First-principles data

r²SCAN with HSE06 band edges predicts that ScGa on 4H-SiC(000-1) (remark: this method failed its lab check) has an electron barrier of 1.27 eV and a hole barrier of 1.87 eV. r²SCAN with HSE06 band edges predicts that TiN on AlP(001) (remark: this method failed a lab check: a barrier's change between two contacts on one III–V crystal; this method failed a lab check: a barrier's change between two nitrides or other such compounds on Si or Ge) has an electron barrier of 0.84 eV and a hole barrier of 1.42 eV. r²SCAN+rVV10 predicts that I4/mmm Bi2O2Se(103) on F-43m CdS(110) has a work of separation of 0.75 J/m², a shortest distance across of 2.24 Å and an interface dipole of -0.51 eV. r²SCAN with HSE06 band edges predicts that Nb3Ga on 3C-SiC(110) (remark: this method failed its lab check) has an electron barrier of 0.16 eV and a hole barrier of 2.06 eV. r²SCAN+rVV10 with HSE06 band edges gives TiAl(101) on TeO2(100) (paratellurite structure) (remark: the interface didn't stay intact) an electron barrier of 1.21 eV. r²SCAN+rVV10 gives R3m NiS(10-11) on P-421m BaS3(001) (remark: this method failed a lab check: work of separation) a work of separation of 0.69 J/m². r²SCAN+rVV10 with HSE06 band edges gives Pm-3m TaIr3(100) on Pm-3m SrTiO3(100) (remark: this method failed a lab check: a barrier's change between two metals on one substrate) an electron barrier of 0.34 eV and a hole barrier of 3.00 eV. r²SCAN with HSE06 band edges gives Y5Si3 on Si(100), with Cl segregation (remark: this method failed its lab check) an electron barrier of 0.07 eV and a hole barrier of 1.05 eV. a dielectric-dependent hybrid + spin-orbit coupling predicts that the PbSnxTi1−xO3 (x = 0.5)/BaxPb1−xTiO3 (x = 0.5) heterojunction on Ba0.5Pb0.5TiO3(001) has a hole barrier from the first layer into the second of -0.106 eV, a calculated first layer's gap of 3.208 eV and a calculated second layer's gap of 2.553 eV. r²SCAN+rVV10 gives Co2MnGe(111) grown on Ge4As2Te7(0001) (remark: this method failed a lab check: work of separation) a work of separation of 2.47 J/m². r²SCAN with hybrid band edges gives amorphous Ti0.7Nb0.3O1.56N0.39 on GaN (remark: a learned potential made the glass; this method failed a lab check: barrier for electrons) an electron barrier of 0.273 eV. r²SCAN+rVV10 gives ThGe(100) grown on LaAsTe(101) a shortest distance across of 3.04 Å and an interface dipole of -0.03 eV.